Relaxed structures from a DFT study of S on O's site next to interstitial H in Ga2O3 (C2/m)

They can include metastable forms and reference structures, such as a clean host or a free molecule. Learned potentials proposed many of the starting structures, and made any amorphous part.

A periodic cell (Ga68HO101S, charge +1), relaxed in HSE06:
171
Lattice="-3.3507 -4.5598 -11.2842 -1.3888 -12.1593 5.641 -10.8679 6.0797 -5.6454" pbc="T T T"
Ga -13.527 -1.517 -15.262
Ga -13.528 1.535 -15.268
O -13.047 -4.569 -13.489
O -13.079 -1.518 -13.486
O -13.047 1.534 -13.503
Ga -10.178 -3.035 -12.96
Ga -10.169 -0.005 -12.954
O -9.201 -4.555 -12.685
O -9.185 -1.521 -12.659
Ga -13.385 -6.086 -12.329
Ga -13.355 -3.054 -12.322
Ga -13.359 0.021 -12.335
O -5.38 -4.529 -11.692
O -11.503 0.002 -11.653
O -11.505 -6.085 -11.646
O -11.501 -3.036 -11.645
O -7.462 -6.025 -10.998
O -13.564 -7.6 -10.925
O -13.542 -4.571 -10.913
O -7.437 -3.023 -10.937
O -13.561 -1.518 -10.915
Ga -5.517 -5.958 -10.372
Ga -11.709 -10.651 -10.236
Ga -11.687 -7.593 -10.242
Ga -11.66 -4.567 -10.228
Ga -5.556 -2.991 -10.24
Ga -11.673 -1.524 -10.236
Ga -11.679 1.523 -10.246
O -9.766 -7.583 -9.919
O -3.649 -6.072 -9.91
O -9.749 -4.567 -9.91
O -9.766 -1.522 -9.915
O -9.766 1.518 -9.925
Ga -8.853 -9.133 -9.81
Ga -8.738 -6.08 -9.616
Ga -8.774 -3.04 -9.632
Ga -8.792 -0.004 -9.605
O -12.038 -12.166 -9.076
O -12.008 -9.119 -9.089
O -12.011 -6.084 -9.078
O -5.888 -4.512 -9.107
O -12.015 -3.042 -9.08
O -5.896 -1.492 -9.078
O -12.013 0 -9.092
O -12.01 3.044 -9.102
S -6.278 -7.607 -8.954
H -7.427 -9.077 -8.003
O -8.386 -9.189 -7.911
O -8.317 -3.028 -7.855
O -8.34 -12.168 -7.833
O -8.418 -6.066 -7.797
O -8.326 0.007 -7.842
Ga -5.395 -10.661 -7.304
Ga -11.585 -9.125 -7.313
Ga -11.558 -6.074 -7.308
Ga -5.451 -4.553 -7.325
Ga -11.574 -3.036 -7.302
Ga -5.435 -1.516 -7.304
Ga -11.543 -0.005 -7.328
Ga -11.555 3.042 -7.336
O -4.43 -12.178 -7.01
O -10.573 -10.635 -7.031
O -10.582 -7.614 -7.021
Ga -5.302 -7.588 -6.99
O -10.59 -4.549 -6.994
O -4.452 -3.039 -7.03
O -10.572 -1.524 -7.017
O -10.578 1.521 -7.017
O -10.579 4.562 -7.017
O -4.395 -9.161 -6.932
O -4.4 -6.023 -6.943
Ga -8.665 -13.706 -6.701
Ga -8.678 -4.52 -6.682
Ga -2.543 -3.033 -6.7
Ga -8.662 -1.514 -6.693
Ga -8.667 1.523 -6.683
Ga -8.709 -10.723 -6.601
Ga -8.741 -7.512 -6.558
O -6.777 -13.662 -6.007
O -6.791 -10.606 -6.041
O -12.907 -9.117 -6.016
O -12.903 -6.083 -6.017
O -6.785 -4.576 -6.014
O -6.777 -1.521 -6.01
O -6.783 1.523 -6.007
O -6.814 -7.612 -5.91
O -8.83 -12.16 -5.258
O -8.854 -9.116 -5.305
O -2.683 -4.55 -5.287
O -8.83 -3.039 -5.284
O -2.703 -1.52 -5.301
O -8.826 -0.004 -5.284
O -8.842 3.04 -5.28
O -8.848 -6.066 -5.229
Ga -6.928 -12.15 -4.59
Ga -6.951 -9.111 -4.554
Ga -13.073 -7.6 -4.621
Ga -6.938 -3.035 -4.61
Ga -6.944 -0.002 -4.597
Ga -6.949 3.037 -4.595
Ga -6.957 -6.075 -4.54
O -5.032 -15.183 -4.284
O -5.025 -12.141 -4.284
O -5.029 -9.108 -4.259
O -11.16 -7.596 -4.279
O -5.035 -6.103 -4.265
O -11.167 -4.552 -4.258
O -5.032 -3.05 -4.292
O -11.158 -1.525 -4.266
O -5.036 -0.003 -4.288
O -11.145 1.506 -4.267
Ga -4.042 -13.667 -3.989
Ga -4.026 -10.628 -3.984
Ga -10.186 -9.117 -3.973
Ga -4.015 -7.604 -3.955
Ga -4.044 -4.571 -4.018
Ga -10.165 -3.041 -3.976
Ga -4.048 -1.525 -4.013
Ga -10.151 -0.015 -3.977
Ga -10.2 -6.071 -3.943
O -7.29 -10.633 -3.442
O -7.322 -7.603 -3.399
O -7.291 -4.547 -3.441
O -7.283 -1.525 -3.445
O -7.297 1.521 -3.444
O -3.582 -13.675 -2.218
O -3.58 -10.634 -2.208
O -9.721 -9.119 -2.206
O -3.568 -7.612 -2.19
O -9.713 -6.08 -2.186
O -3.574 -4.574 -2.249
O -9.695 -3.044 -2.205
O -3.579 -1.518 -2.246
O -3.586 1.513 -2.223
Ga -6.83 -10.64 -1.66
Ga -6.836 -4.558 -1.672
Ga -6.825 -1.525 -1.671
Ga -6.842 -7.608 -1.636
O -5.836 -12.155 -1.385
O -5.842 -9.122 -1.371
O -5.855 -6.085 -1.389
O -11.957 -4.559 -1.379
O -5.833 -3.046 -1.384
Ga -3.923 -12.158 -1.062
Ga -3.943 -6.09 -1.086
Ga -3.915 -3.042 -1.114
Ga -3.951 0 -1.086
Ga -3.935 -9.13 -1.035
Ga -10.061 -7.604 -1.04
Ga -10.05 -4.555 -1.041
O -2.041 -9.122 -0.353
O -2.026 -6.102 -0.386
O -8.157 -4.561 -0.357
O -2.038 -3.041 -0.406
O -8.183 -7.607 -0.348
O -4.116 -4.619 0.263
O -4.092 -10.645 0.353
O -4.093 -7.608 0.367
O -10.226 -6.075 0.364
Ga -2.14 -4.672 0.932
Ga -2.205 -10.648 1.038
Ga -2.208 -7.643 1.055
O -6.425 -9.125 1.373
O -6.443 -6.112 1.363
Ga -5.436 -10.646 1.644
Ga -5.425 -7.617 1.67
O -2.541 -12.166 2.186
O -2.559 -9.141 2.214
O -2.541 -6.12 2.208
Ga -2.066 -12.153 3.947
Ga -2.082 -9.127 3.98

A periodic cell (Ga68HO101S, charge +2, net moment 1 μB), relaxed in HSE06:
171
Lattice="-3.3507 -4.5598 -11.2842 -1.3888 -12.1593 5.641 -10.8679 6.0797 -5.6454" pbc="T T T"
Ga -13.524 1.518 -15.298
O -13.046 -4.568 -13.456
O -13.058 -1.535 -13.501
O -13.061 1.53 -13.521
Ga -10.152 -3.058 -12.973
Ga -10.165 0.005 -12.983
O -9.188 -4.571 -12.646
O -9.222 -1.522 -12.617
Ga -13.458 -3.058 -12.35
Ga -13.433 0.013 -12.403
Ga -13.421 -6.107 -12.333
O -11.512 -6.104 -11.67
O -11.528 0.007 -11.663
O -5.392 -4.553 -11.649
O -11.497 -3.087 -11.629
O -13.586 -1.589 -10.97
O -13.568 -7.6 -10.938
O -7.44 -6.076 -10.925
O -13.564 -4.555 -10.898
O -7.451 -3.037 -10.924
Ga -11.628 -1.574 -10.473
Ga -11.692 1.679 -10.396
Ga -11.686 -10.652 -10.268
Ga -11.679 -7.641 -10.254
Ga -11.641 -4.688 -10.317
Ga -5.548 -6.074 -10.246
Ga -5.556 -3.035 -10.236
O -9.773 -7.602 -9.912
O -3.639 -6.089 -9.915
O -9.779 -4.565 -9.889
O -9.828 -1.556 -9.853
O -9.851 1.494 -9.883
Ga -8.795 -9.122 -9.609
Ga -8.771 -6.092 -9.619
Ga -8.761 -3.058 -9.616
Ga -8.817 -0.015 -9.611
O -12.025 -12.162 -9.097
O -12.033 -9.14 -9.103
O -5.905 -7.585 -9.072
O -12.017 -6.117 -9.095
O -5.894 -4.557 -9.087
O -5.911 -1.517 -9.074
O -12.032 3.075 -9.11
O -12.083 -3.203 -8.939
S -12.429 -0.128 -8.863
H -13.009 -3.435 -8.743
O -8.3 -6.091 -7.851
O -8.363 -12.162 -7.842
O -8.341 -9.126 -7.835
O -8.303 -3.051 -7.848
O -8.336 0.002 -7.848
Ga -5.447 -13.681 -7.277
Ga -5.472 -10.647 -7.257
Ga -11.547 -9.111 -7.349
Ga -5.464 -7.595 -7.298
Ga -11.554 -6.089 -7.324
Ga -5.436 -4.548 -7.317
Ga -5.405 -1.49 -7.316
Ga -11.588 3.043 -7.324
Ga -11.455 -3.059 -7.129
O -4.458 -12.157 -7
O -10.601 -10.637 -6.991
O -4.481 -9.124 -7.014
O -10.571 -7.601 -7.025
O -4.459 -6.081 -7.021
O -10.528 -4.597 -7.003
O -4.449 -3.025 -7.037
O -10.539 1.56 -6.975
O -10.59 4.557 -7.037
O -10.482 -1.552 -6.926
Ga -11.421 -0.005 -6.879
Ga -8.679 -13.681 -6.686
Ga -8.686 -10.641 -6.682
Ga -8.668 -7.601 -6.688
Ga -8.619 -4.578 -6.686
Ga -2.558 -3.006 -6.741
Ga -8.572 -1.53 -6.682
Ga -8.62 1.538 -6.691
O -12.908 -9.077 -6.066
O -6.799 -13.674 -5.998
O -6.814 -10.651 -5.975
O -6.791 -7.609 -5.995
O -12.9 -6.042 -6.028
O -6.76 -4.558 -6.004
O -6.739 -1.499 -6.008
O -6.754 1.53 -6.012
O -8.874 -12.168 -5.266
O -8.866 -9.131 -5.27
O -8.824 -6.083 -5.282
O -2.715 -4.524 -5.332
O -8.797 -3.045 -5.274
O -2.69 -1.494 -5.3
O -8.816 0.011 -5.274
O -8.817 3.043 -5.287
Ga -6.983 -12.161 -4.583
Ga -6.99 -9.12 -4.584
Ga -13.082 -7.537 -4.604
Ga -6.952 -6.076 -4.592
Ga -6.922 -3.045 -4.586
Ga -6.92 0.003 -4.599
Ga -6.94 3.041 -4.607
O -5.033 -15.197 -4.278
O -5.059 -12.175 -4.275
O -5.064 -9.119 -4.28
O -11.178 -7.59 -4.292
O -5.031 -6.056 -4.294
O -11.152 -4.537 -4.289
O -5.016 -3.024 -4.278
O -11.149 -1.504 -4.256
O -5.015 0.008 -4.281
O -11.156 1.495 -4.257
Ga -4.043 -13.681 -4.003
Ga -4.108 -10.656 -4.016
Ga -10.215 -9.125 -3.985
Ga -4.1 -7.592 -4.049
Ga -10.176 -6.074 -3.998
Ga -4.037 -4.54 -3.984
Ga -10.143 -3.029 -3.98
Ga -4.022 -1.508 -3.988
Ga -10.167 3.029 -4.002
Ga -10.126 -0.001 -3.941
O -7.293 -10.636 -3.424
O -7.283 -7.592 -3.438
O -7.27 -4.559 -3.436
O -7.278 -1.515 -3.449
O -7.281 1.519 -3.445
O -3.522 -10.554 -2.259
O -3.509 -7.531 -2.269
O -3.577 -13.647 -2.231
O -9.721 -9.117 -2.225
O -9.721 -6.083 -2.226
O -3.622 -4.542 -2.188
O -9.706 -3.042 -2.209
O -3.575 -1.512 -2.211
O -3.606 1.528 -2.206
Ga -6.801 -10.615 -1.664
Ga -6.835 -7.59 -1.667
Ga -6.815 -4.56 -1.664
Ga -6.811 -1.532 -1.684
O -5.797 -12.126 -1.397
O -5.799 -9.09 -1.405
O -5.829 -6.085 -1.379
O -11.968 -4.556 -1.381
O -5.834 -3.041 -1.368
Ga -3.897 -12.13 -1.069
Ga -10.067 -7.599 -1.066
Ga -10.056 -4.571 -1.068
Ga -3.919 0.002 -1.053
Ga -3.922 -9.105 -0.999
Ga -3.949 -6.033 -0.998
Ga -3.926 -3.017 -1.035
O -8.169 -7.603 -0.377
O -8.166 -4.569 -0.377
O -2.04 -3.05 -0.361
O -2.028 -9.087 -0.339
O -2.059 -6.077 -0.209
O -4.078 -10.614 0.343
O -4.099 -7.596 0.344
O -10.222 -6.085 0.335
O -4.099 -4.556 0.383
Ga -2.194 -10.614 1.067
Ga -2.223 -7.578 1.138
Ga -2.228 -4.552 1.118
O -6.417 -9.12 1.357
O -6.427 -6.08 1.368
Ga -5.422 -10.633 1.655
Ga -5.445 -7.597 1.661
O -2.555 -12.125 2.204
O -2.564 -9.11 2.229
O -2.605 -6.075 2.272
Ga -2.089 -12.155 3.981

A periodic cell (Ga68HO101S, charge +3), relaxed in HSE06:
171
Lattice="-3.3507 -4.5598 -11.2842 -1.3888 -12.1593 5.641 -10.8679 6.0797 -5.6454" pbc="T T T"
Ga -13.552 -1.48 -15.252
Ga -13.552 1.539 -15.244
O -13.049 -4.542 -13.48
O -13.072 -1.503 -13.491
O -13.077 1.536 -13.479
Ga -10.187 -3.026 -12.964
Ga -10.151 0.009 -12.946
O -9.193 -4.555 -12.68
O -9.183 -1.52 -12.648
Ga -13.411 -6.078 -12.348
Ga -13.385 -3.032 -12.321
Ga -13.33 0.008 -12.315
O -11.543 -6.089 -11.662
O -5.399 -4.563 -11.641
O -11.5 -3.024 -11.642
O -11.483 -0.003 -11.634
O -7.431 -3.024 -11.071
O -13.596 -7.599 -10.937
O -7.448 -6.159 -10.904
O -13.576 -4.549 -10.932
O -13.559 -1.522 -10.922
Ga -5.539 -6.147 -10.508
Ga -5.514 -2.847 -10.373
Ga -11.728 -10.649 -10.221
Ga -11.725 -7.618 -10.239
Ga -11.729 -4.579 -10.247
Ga -11.677 -1.534 -10.231
Ga -11.653 1.507 -10.235
O -9.809 -4.605 -9.979
O -9.808 -7.644 -9.938
Ga -8.83 -3.091 -9.894
O -9.747 1.49 -9.89
O -3.784 -6.042 -9.806
O -9.738 -1.549 -9.843
Ga -8.837 -9.168 -9.635
Ga -8.86 -6.122 -9.63
Ga -8.732 -0.017 -9.601
O -12.046 -12.162 -9.061
O -12.055 -9.129 -9.074
O -12.023 -6.092 -9.087
O -12.01 -3.053 -9.085
O -5.904 -1.424 -9.113
O -12.009 -0.019 -9.084
O -12.02 3.022 -9.084
O -5.942 -7.597 -8.969
H -6.898 -7.587 -8.832
S -6.413 -4.327 -8.77
O -7.831 -3.597 -8.298
O -8.312 -12.14 -7.886
O -8.288 -9.116 -7.878
O -8.337 -6.196 -7.853
O -8.319 -0.014 -7.807
Ga -5.443 -10.633 -7.315
Ga -11.568 -9.125 -7.313
Ga -11.555 -6.086 -7.319
Ga -11.545 -3.064 -7.32
Ga -5.438 -1.48 -7.336
Ga -11.53 -0.038 -7.328
Ga -11.538 3.003 -7.333
Ga -5.361 -7.585 -7.119
O -10.497 -4.567 -7.102
O -10.501 -1.561 -7.068
O -4.441 -12.142 -7.042
O -10.558 -10.628 -7.026
O -4.429 -9.124 -7.025
O -10.584 -7.61 -7.014
O -4.386 -6.065 -6.963
O -10.571 1.489 -6.989
O -4.38 -2.941 -6.92
O -10.623 4.543 -6.949
Ga -8.659 -13.654 -6.782
Ga -5.268 -4.501 -6.84
Ga -8.657 -10.643 -6.702
Ga -8.697 -7.664 -6.651
Ga -2.473 -3.001 -6.681
Ga -8.659 1.561 -6.688
Ga -8.667 -4.712 -6.607
Ga -8.703 -1.362 -6.491
O -6.769 -13.639 -6.074
O -6.777 -10.616 -6.014
O -12.888 -9.13 -5.997
O -6.78 -7.585 -5.959
O -12.883 -6.065 -6.02
O -12.878 -3.044 -6.032
O -6.808 -1.562 -6.05
O -6.791 1.525 -5.996
O -6.81 -4.581 -5.857
O -8.84 -3.042 -5.4
O -8.822 -12.151 -5.3
O -8.829 -9.118 -5.283
O -2.691 -4.566 -5.263
O -2.666 -1.5 -5.269
O -8.871 3.062 -5.263
O -8.844 -6.113 -5.249
O -8.839 0.053 -5.216
Ga -6.945 -12.072 -4.608
Ga -6.945 -9.093 -4.567
Ga -13.06 -7.602 -4.597
Ga -6.918 0.035 -4.569
Ga -6.958 3.06 -4.585
Ga -6.965 -6.084 -4.48
Ga -6.952 -3.043 -4.542
O -5.039 -12.139 -4.289
O -5.034 -9.097 -4.284
O -11.164 -7.617 -4.26
O -5.028 -6.064 -4.26
O -11.138 -4.559 -4.322
O -5.025 -3.073 -4.26
O -11.129 -1.504 -4.321
O -5.024 -0.02 -4.281
O -5.072 -15.181 -4.234
O -11.205 1.561 -4.24
Ga -4.05 -13.654 -3.979
Ga -4.051 -10.622 -3.992
Ga -10.171 -9.133 -3.98
Ga -4.031 -7.592 -3.976
Ga -10.203 -6.092 -3.957
Ga -10.169 -3.038 -4.013
Ga -4.028 -1.541 -4.003
Ga -3.994 -4.571 -3.929
Ga -10.21 0.038 -3.936
O -7.297 -1.511 -3.456
O -7.308 -10.596 -3.427
O -7.309 -7.598 -3.39
O -7.356 -4.544 -3.383
O -7.289 1.536 -3.44
O -3.549 1.528 -2.282
O -3.564 -13.657 -2.215
O -3.575 -10.631 -2.227
O -9.74 -9.103 -2.197
O -3.575 -7.6 -2.211
O -9.762 -6.082 -2.187
O -3.575 -4.572 -2.162
O -9.732 -3.038 -2.235
O -3.587 -1.541 -2.206
Ga -6.829 -10.619 -1.655
Ga -6.855 -1.511 -1.667
Ga -6.837 -7.599 -1.616
Ga -6.865 -4.562 -1.621
O -5.837 -12.135 -1.374
O -5.833 -9.11 -1.364
O -5.848 -6.07 -1.365
O -11.985 -4.556 -1.354
O -5.872 -3.037 -1.381
Ga -3.931 0.029 -1.163
Ga -3.914 -12.142 -1.065
Ga -3.915 -9.126 -1.071
Ga -3.942 -6.113 -1.051
Ga -10.074 -4.55 -1.052
Ga -3.992 -3.064 -1.055
Ga -10.08 -7.592 -1.029
O -2.015 -6.116 -0.39
O -2.028 -3.101 -0.363
O -8.197 -7.601 -0.345
O -8.212 -4.575 -0.347
O -4.072 -10.636 0.329
O -4.079 -7.601 0.345
O -10.27 -6.095 0.382
O -4.082 -4.559 0.398
Ga -2.19 -10.652 1.018
Ga -2.188 -7.633 1.024
Ga -2.187 -4.68 0.958
O -6.43 -9.126 1.362
O -6.454 -6.113 1.353
Ga -5.428 -10.642 1.595
Ga -5.434 -7.612 1.627
O -2.52 -12.159 2.198
O -2.517 -9.132 2.171
O -2.52 -6.103 2.186
Ga -2.053 -9.104 3.931
Ga -2.069 -12.159 3.96

A periodic cell (Ga68HO101S, charge +2, net moment 1 μB), relaxed in HSE06:
171
Lattice="-3.3507 -4.5598 -11.2842 -1.3888 -12.1593 5.641 -10.8679 6.0797 -5.6454" pbc="T T T"
Ga -13.548 1.515 -15.259
O -13.042 -4.569 -13.501
O -13.046 -1.527 -13.496
O -13.076 1.525 -13.492
Ga -10.174 -3.031 -12.964
Ga -10.145 0.024 -12.962
O -9.193 -4.561 -12.666
O -9.186 -1.509 -12.68
Ga -13.405 -6.082 -12.341
Ga -13.361 -3.057 -12.335
Ga -13.312 -0.009 -12.329
O -5.398 -4.561 -11.676
O -11.498 -3.038 -11.653
O -11.48 0.017 -11.654
O -11.529 -6.088 -11.647
O -7.452 -3.012 -10.976
O -13.598 -7.608 -10.923
O -7.448 -6.146 -10.938
O -13.562 -4.56 -10.933
O -13.54 -1.524 -10.923
Ga -5.501 -6.138 -10.488
Ga -5.554 -2.864 -10.382
Ga -11.721 -10.646 -10.23
Ga -11.725 -7.605 -10.233
Ga -11.692 -4.562 -10.243
Ga -11.665 -1.528 -10.235
Ga -11.659 1.519 -10.244
O -9.802 -7.609 -9.93
O -3.703 -6.103 -9.854
O -9.771 -4.549 -9.942
O -9.757 -1.506 -9.924
O -9.754 1.524 -9.923
Ga -8.844 -9.144 -9.655
Ga -8.841 -6.084 -9.661
Ga -8.79 -3.026 -9.649
Ga -8.758 0.009 -9.637
O -12.041 -12.161 -9.078
O -12.039 -9.122 -9.073
O -12.023 -6.077 -9.087
O -12.01 -3.044 -9.086
O -5.893 -1.456 -9.11
O -12.018 -0.001 -9.093
O -12.023 3.033 -9.09
O -5.935 -7.721 -8.956
S -6.172 -4.6 -8.871
H -6.877 -7.883 -8.793
O -8.316 -12.128 -7.878
O -8.27 -9.049 -7.9
O -8.286 -6.057 -7.886
O -8.317 -3.064 -7.862
O -8.31 -0.006 -7.859
Ga -5.425 -10.648 -7.324
Ga -11.549 -9.106 -7.312
Ga -11.576 -6.077 -7.315
Ga -11.558 -3.048 -7.314
Ga -5.451 -1.506 -7.327
Ga -11.54 -0.024 -7.331
Ga -11.535 3.013 -7.338
Ga -5.336 -7.614 -7.128
O -4.441 -12.16 -7.03
O -10.541 -10.613 -7.042
O -4.404 -9.15 -7.013
O -10.559 -7.583 -7.038
O -10.571 -4.569 -7.029
O -4.398 -2.983 -6.961
O -10.557 -1.538 -7.03
O -10.572 1.499 -7.008
O -10.608 4.551 -6.978
O -4.357 -6.106 -6.933
Ga -5.269 -4.549 -6.817
Ga -8.682 -13.645 -6.747
Ga -8.64 -10.61 -6.715
Ga -8.673 -7.582 -6.66
Ga -8.687 -4.55 -6.659
Ga -2.483 -3.015 -6.691
Ga -8.651 -1.517 -6.689
Ga -8.655 1.512 -6.701
O -6.778 -13.637 -6.068
O -6.77 -10.604 -6.028
O -12.886 -9.116 -6.013
O -6.769 -7.57 -5.98
O -12.908 -6.082 -6.021
O -6.775 -1.537 -6.013
O -6.779 1.524 -6.012
O -6.802 -4.565 -5.852
O -8.817 -12.135 -5.308
O -8.82 -9.095 -5.304
O -8.84 -6.08 -5.287
O -2.692 -4.554 -5.273
O -8.837 -3.042 -5.282
O -2.686 -1.516 -5.282
O -8.825 -0.002 -5.29
O -8.841 3.041 -5.285
Ga -6.947 -12.084 -4.607
Ga -6.937 -9.089 -4.583
Ga -13.068 -7.599 -4.609
Ga -6.936 0.003 -4.609
Ga -6.946 3.042 -4.598
Ga -6.972 -6.063 -4.503
Ga -6.972 -3.037 -4.526
O -5.089 -15.21 -4.251
O -5.041 -12.142 -4.295
O -5.023 -9.094 -4.292
O -11.161 -7.604 -4.28
O -5.023 -6.06 -4.26
O -11.166 -4.56 -4.28
O -5.028 -3.071 -4.261
O -11.156 -1.521 -4.284
O -5.027 -0.014 -4.277
O -11.167 1.519 -4.254
Ga -4.072 -13.672 -3.986
Ga -4.043 -10.626 -3.999
Ga -10.16 -9.116 -3.992
Ga -4.017 -7.587 -3.983
Ga -10.189 -6.08 -3.981
Ga -10.18 -3.043 -3.982
Ga -4.039 -1.536 -3.999
Ga -10.157 -0.009 -3.986
Ga -10.153 3.029 -3.979
Ga -3.993 -4.563 -3.93
O -7.282 1.519 -3.45
O -7.294 -10.597 -3.442
O -7.302 -7.591 -3.411
O -7.344 -4.554 -3.371
O -7.291 -1.508 -3.435
O -3.583 -13.67 -2.224
O -3.586 -10.638 -2.227
O -9.733 -9.119 -2.211
O -3.577 -7.6 -2.212
O -9.751 -6.086 -2.202
O -3.566 -4.569 -2.164
O -9.728 -3.047 -2.206
O -3.588 -1.538 -2.209
O -3.58 1.532 -2.239
Ga -6.826 -10.63 -1.667
Ga -6.847 -1.515 -1.659
Ga -6.833 -7.6 -1.636
Ga -6.857 -4.566 -1.616
O -5.844 -12.153 -1.392
O -5.835 -9.114 -1.379
O -5.842 -6.076 -1.361
O -11.985 -4.559 -1.358
O -5.865 -3.044 -1.373
Ga -3.933 -12.153 -1.064
Ga -3.924 -9.129 -1.069
Ga -3.979 -3.058 -1.057
Ga -3.947 0.018 -1.116
Ga -10.066 -7.606 -1.049
Ga -3.938 -6.109 -1.048
Ga -10.072 -4.562 -1.049
O -2.036 -9.127 -0.378
O -8.187 -7.598 -0.359
O -2.025 -6.109 -0.389
O -2.016 -3.093 -0.353
O -8.202 -4.574 -0.34
O -4.091 -10.642 0.336
O -4.086 -7.598 0.346
O -10.259 -6.091 0.37
O -4.079 -4.553 0.392
Ga -2.205 -10.652 1.017
Ga -2.196 -7.641 1.03
Ga -2.159 -4.688 0.964
O -6.422 -9.121 1.359
O -6.448 -6.1 1.359
Ga -5.434 -10.644 1.626
Ga -5.431 -7.606 1.635
O -2.544 -12.163 2.187
O -2.55 -9.139 2.18
O -2.533 -6.113 2.187
Ga -2.071 -12.159 3.941
Ga -2.064 -9.113 3.934

A periodic cell (Ga68HO101S, charge +1), relaxed in HSE06:
171
Lattice="-3.3507 -4.5598 -11.2842 -1.3888 -12.1593 5.641 -10.8679 6.0797 -5.6454" pbc="T T T"
Ga -13.526 1.517 -15.305
O -13.052 -4.564 -13.459
O -13.063 -1.539 -13.512
O -13.056 1.535 -13.538
Ga -10.158 -3.053 -12.961
Ga -10.151 0.005 -13.001
O -9.192 -4.569 -12.642
O -9.208 -1.524 -12.63
Ga -13.415 0.018 -12.41
Ga -13.419 -6.098 -12.326
Ga -13.459 -3.051 -12.344
O -11.512 -6.095 -11.661
O -5.39 -4.557 -11.653
O -11.521 -0.003 -11.731
O -11.492 -3.076 -11.611
O -13.593 -1.611 -10.985
O -13.566 -7.599 -10.929
O -7.443 -6.077 -10.923
O -13.564 -4.565 -10.893
O -7.448 -3.045 -10.924
Ga -11.622 -1.521 -10.474
Ga -11.68 -10.647 -10.267
Ga -11.645 -4.669 -10.305
Ga -11.665 1.661 -10.331
Ga -11.675 -7.637 -10.245
Ga -5.551 -6.083 -10.247
Ga -5.557 -3.042 -10.239
O -9.769 -7.604 -9.905
O -3.641 -6.09 -9.925
O -9.779 -4.561 -9.881
O -9.805 -1.55 -9.871
O -9.785 1.529 -9.914
Ga -8.783 -9.125 -9.612
Ga -8.773 -6.089 -9.617
Ga -8.758 -3.052 -9.613
Ga -8.812 -0.003 -9.612
O -12.022 -12.161 -9.11
O -12.028 -9.137 -9.094
O -5.9 -7.592 -9.077
O -12.008 -6.112 -9.088
O -5.895 -4.562 -9.089
O -5.919 -1.524 -9.078
O -12.021 3.112 -9.098
S -12.433 -0.026 -8.984
O -12.097 -3.2 -8.92
H -13.023 -3.423 -8.722
O -8.35 -12.164 -7.834
O -8.324 -9.125 -7.838
O -8.3 -6.087 -7.85
O -8.308 -3.047 -7.841
O -8.34 0.004 -7.843
Ga -5.442 -13.682 -7.279
Ga -5.468 -10.652 -7.273
Ga -11.546 -9.115 -7.334
Ga -5.447 -7.599 -7.303
Ga -11.547 -6.09 -7.316
Ga -5.427 -4.554 -7.318
Ga -5.42 -1.504 -7.317
Ga -11.577 3.054 -7.318
Ga -11.464 -3.056 -7.116
O -4.455 -12.159 -6.996
O -10.581 -10.637 -7.011
O -4.479 -9.133 -7.025
O -10.563 -7.602 -7.023
O -4.447 -6.082 -7.035
O -10.527 -4.593 -6.995
O -4.449 -3.027 -7.049
Ga -11.468 0.008 -7.021
O -10.544 1.567 -6.958
O -10.577 4.567 -7.029
O -10.505 -1.537 -6.938
Ga -8.675 -13.685 -6.686
Ga -8.675 -10.64 -6.681
Ga -8.654 -7.601 -6.687
Ga -8.616 -4.576 -6.68
Ga -2.551 -3.021 -6.727
Ga -8.595 -1.525 -6.673
Ga -8.639 1.537 -6.684
O -6.795 -13.682 -5.999
O -6.802 -10.655 -5.981
O -12.895 -9.087 -6.043
O -6.775 -7.601 -6.001
O -12.896 -6.049 -6.025
O -6.751 -4.559 -6.005
O -6.749 -1.509 -6.005
O -6.776 1.513 -6.001
O -2.722 -4.499 -5.369
O -8.864 -12.171 -5.268
O -8.836 -9.117 -5.278
O -8.808 -6.079 -5.281
O -8.799 -3.046 -5.269
O -2.69 -1.489 -5.298
O -8.822 0 -5.264
O -8.82 3.043 -5.285
Ga -6.981 -12.168 -4.588
Ga -6.959 -9.118 -4.589
Ga -13.068 -7.537 -4.607
Ga -6.923 -6.083 -4.591
Ga -6.911 -3.05 -4.587
Ga -6.931 -0.001 -4.591
Ga -6.942 3.038 -4.608
O -5.035 -15.199 -4.286
O -5.061 -12.184 -4.275
O -5.046 -9.116 -4.285
O -11.156 -7.58 -4.288
O -5.008 -6.073 -4.288
O -11.146 -4.538 -4.281
O -5.006 -3.039 -4.279
O -5.022 0.001 -4.276
O -11.166 1.497 -4.256
O -11.156 -1.516 -4.246
Ga -4.042 -13.687 -3.993
Ga -4.113 -10.661 -4.012
Ga -10.176 -9.105 -3.985
Ga -4.044 -7.594 -3.989
Ga -10.159 -6.065 -3.996
Ga -4.005 -4.56 -3.989
Ga -10.142 -3.029 -3.971
Ga -4.024 -1.517 -3.989
Ga -10.174 3.026 -4.005
Ga -10.149 -0.004 -3.949
O -7.296 -10.643 -3.434
O -7.275 -7.597 -3.438
O -7.262 -4.564 -3.436
O -7.275 -1.523 -3.444
O -7.284 1.517 -3.436
O -3.544 -10.589 -2.251
O -3.576 -13.659 -2.223
O -9.706 -9.113 -2.217
O -3.66 -7.642 -2.181
O -9.707 -6.075 -2.222
O -3.656 -4.542 -2.179
O -9.699 -3.038 -2.2
O -3.587 -1.516 -2.208
O -3.602 1.521 -2.206
Ga -6.838 -10.644 -1.665
Ga -6.827 -7.603 -1.666
Ga -6.811 -4.564 -1.662
Ga -6.816 -1.529 -1.678
O -5.815 -12.143 -1.396
O -5.862 -9.132 -1.36
O -5.845 -6.088 -1.354
O -11.961 -4.556 -1.378
O -5.846 -3.037 -1.356
Ga -3.908 -12.141 -1.064
Ga -10.054 -7.594 -1.064
Ga -10.05 -4.567 -1.061
Ga -3.92 -0.004 -1.054
Ga -3.97 -9.117 -1.004
Ga -3.94 -6.081 -1.032
Ga -3.935 -3.031 -1.035
O -8.17 -7.601 -0.375
O -8.163 -4.563 -0.369
O -2.041 -3.046 -0.366
O -2.033 -9.109 -0.325
O -2.055 -6.091 -0.246
O -4.089 -10.626 0.347
O -10.218 -6.079 0.335
O -4.102 -7.609 0.384
O -4.095 -4.563 0.38
Ga -2.195 -10.612 1.063
Ga -2.228 -7.589 1.115
Ga -2.228 -4.564 1.094
O -6.426 -9.123 1.381
O -6.427 -6.08 1.383
Ga -5.43 -10.638 1.657
Ga -5.446 -7.599 1.674
O -2.546 -12.121 2.203
O -2.56 -9.116 2.234
O -2.592 -6.082 2.256
Ga -2.084 -12.152 3.978
